DFT results

Calculations on a (112̄0)-oriented WAlN₂ surface (space group P3m1) (thickness t = 4.5 Å) with optB88-vdW (remark: doubtful: it includes the strain energy of another functional's geometry) yield a surface energy of 2.0 J m-2. Calculations on a (110)-oriented CaLaZn surface (space group I4mm) (thickness t = 10.2 Å) with r2SCAN yield a surface energy of 0.7 J m-2. Calculations on the (100) surface of Ca3Ag2 (space group P4/mbm) (12.0 Å film) with r2SCAN yield a surface energy of 0.7 J m-2. Calculations on the (11-20) surface of K3LaBr6 (space group R-3) (4.1 Å film) with rev-vdW-DF2 (remark: doubtful: it includes the strain energy of another functional's geometry) yield a surface energy of 0.3 J m-2.